DFT results

Compound; Symmetry; Case; Functional; Result
MnP-type NiSi; Pnma; at 20 GPa; DFT-PBEsol; lowest optical phonon at the zone centre (negative if imaginary) 180.4 cm⁻¹
InAlNSb; Pm; -; PBE+D3(BJ); "shortest distance from N to its first shell of neighbours 1.872 Å; longest distance from N to its first shell of neighbours 1.936 Å"